We ran r²SCAN+rVV10 on a two-dimensional structure of molybdenum(IV) telluride in No. 187 (2L) and found that its IP is 5.1 eV. When MoTe2 (P63/mmc) is measured, the ionisation energy is 4.9 eV ((0001) face, photoemission).
We ran r²SCAN on YBiO4 (001) in No. 13 (t_film = 10.9 Å) and found that its IP is 7.6 eV.
When wurtzite lithium bromide (10-10) in No. 186 (t_film = 14.3 Å) is calculated with HSE06, the IP is 7.9 eV.
When the (111) surface of Cs2ThCl6 in Fm-3m (6.2 Å film) is calculated with r²SCAN, the IP is 7.4 eV.
We ran rVV10 on a sheet of Sb6Se4Te5 in C2/m (1 layer) and found that its IP is 5.2 eV.
When a two-dimensional structure of WSTe is calculated with r²SCAN (remark: doubtful), the IP is 5.9 eV.
When a two-dimensional structure of In2GaTeSe2 in No. 8 (2L) is calculated with rVV10 (remark: doubtful), the IP is 5.2 eV.
When TlInF3 (010) in No. 12 (t_film = 8.7 Å) is calculated with PBEsol, the IP is 5.6 eV.